DFT results

Formula  System  Method  Remark  q (E$_{VBM}$ ≤ E$_F$ ≤ E$_{CBM}$, In$_{0.5}$Ga$_{0.5}$As) [e]
As dangling-bond site (back-bonded to one As, one Ga and one In) with the As replaced by Se, near the Al$_2$O$_3$/As-terminated In$_{0.5}$Ga$_{0.5}$As(001) interface  interface 2: In$_{0.5}$Ga$_{0.5}$As(001)/Al$_2$O$_3$, lower In$_{0.5}$Ga$_{0.5}$As face, As termination, 1.3 Å into In$_{0.5}$Ga$_{0.5}$As  r²SCAN  one site in one model; shallow levels aren't counted  0.00